Simulation summary

Task: estimate the vdW-DF-C09 result for the (110) surface plane of ScPt5Zn4 (P4/mmm, no. 123) (film 6.1 angstroms in thickness).
Answer: E_vac − E_F 4.4 eV

Q: What does rev-vdW-DF2 give for the (11-20) surface plane of ordered Ba0.5Ca0.5As (P-6m2, no. 187) (film 11.8 angstroms in thickness)?
A: The E_vac − E_F is 2.9 eV.

Q: What does HISS give for the (110) surface plane of Y3RhPd2InSn2 (Amm2, no. 38) (film 7.1 angstroms in thickness)?
A: The E_vac − E_F is 3.5 eV.

Task: estimate the DFT (LDA) result for the (10-11) surface plane of ScCr6Ge6 (P6/mmm, no. 191) (film 11.5 angstroms in thickness) (remark: doubtful: the cells may be in different spin or electronic states, so their differences needn't come from the stated change).
Answer: E_vac − E_F 4.8 eV

Task: estimate the SG4 result for the (010) surface plane of V5Ru6Zn (Cmmm, no. 65) (film 12.6 angstroms in thickness).
Answer: E_vac − E_F 4.8 eV

Task: estimate the DFT-PBEsol result for the (100) surface plane of Y4ScSb5 (I4/m, no. 87) (film 19.1 angstroms in thickness).
Answer: E_vac − E_F 4.2 eV

Task: estimate the DFT (LDA) result for the (100) surface plane of FeCoPd2 (I4/mmm, no. 139) (film 5.6 angstroms in thickness).
Answer: E_vac − E_F 4.9 eV

Task: estimate the vdW-DF-cx result for the (100) surface plane of Ru4Ir4Co (I4/mmm, no. 139) (film 8.0 angstroms in thickness).
Answer: E_vac − E_F 4.2 eV

Task: estimate the rVV10 result for a sheet of TaMoS2Te2 (Pm, no. 6) (N = 2 layers) (remark: doubtful).
Answer: E_vac − E_F 5.1 eV

Task: estimate the DFT-PBEsol result for the (010) surface plane of Ti2TaRu3 (Cmmm, no. 65) (film 6.5 angstroms in thickness).
Answer: E_vac − E_F 4.6 eV

Q: What does DFT-PBEsol give for the (001) surface plane of SrNi4P2 (P42/mnm, no. 136) (film 3.5 angstroms in thickness)?
A: The E_vac − E_F is 3.3 eV.

Task: estimate the DFT-PBEsol result for the (001) surface plane of Co2Ag2Cu (C2/m, no. 12) (film 16.6 angstroms in thickness).
Answer: E_vac − E_F 4.5 eV

Task: estimate the hybrid DFT (HSE06) result for the (100) surface plane of Ca6ZnAl (I4/mmm, no. 139) (film 13.2 angstroms in thickness).
Answer: E_vac − E_F 3.0 eV

Task: estimate the N12 result for the (100) surface plane of Ta5Co (C2/m, no. 12) (film 14.4 angstroms in thickness).
Answer: E_vac − E_F 3.8 eV

Task: estimate the r2SCAN+D3(BJ) result for the (11-20) surface plane of SrZn2 (P63/mmc, no. 194) (film 8.7 angstroms in thickness).
Answer: E_vac − E_F 3.2 eV

Q: What does MS-PBEl give for the (001) surface of BaCuSn2 (Cmcm) (4.6 Å film)?
A: The E_vac − E_F is 3.2 eV.

Task: estimate the DFT (LDA) result for the (001) surface plane of TaRh2 (I41/amd, no. 141) (film 12.0 angstroms in thickness).
Answer: E_vac − E_F 5.0 eV

Task: estimate the hybrid DFT (HSE06) result for the (010) surface plane of La3Al2Sn2 (Immm, no. 71) (film 11.4 angstroms in thickness).
Answer: E_vac − E_F 3.5 eV

Q: What does hybrid DFT (HSE06) give for a (001) film of ZrTa8Nb2 (thickness ≈ 7 Å, indices referred to the ordered cell, V substituted for the outermost Ta)?
A: The E_vac − E_F is 3.8 eV.

Task: estimate the DFT-PBEsol result for a (100) film of YNi2Sb2 (around 9 Å in thickness, indices relative to the ordered structure's axes).
Answer: E_vac − E_F 4.2 eV

Q: What does DFT (r2SCAN) give for a (010) film of IrNiO4 (~12 Å slab cut parallel to {110} of the tetragonal parent structure, with S occupying the outermost O sites) (remark: doubtful)?
A: The E_vac − E_F is 5.7 eV.

Task: estimate the DFT-PBEsol result for the (001) surface plane of marcasite-type nickel diselenide (Pnnm, no. 58) (film 9.1 angstroms in thickness).
Answer: E_vac − E_F 4.9 eV

Task: estimate the HSE12s result for the (11-20) surface plane of CaAuAs (P-6m2, no. 187) (film 19.5 angstroms in thickness).
Answer: E_vac − E_F 3.9 eV

Task: estimate the rVV10 result for the (101) surface plane of Nb2WSi2 (P4/mbm, no. 127) (film 9.3 angstroms in thickness).
Answer: E_vac − E_F 4.2 eV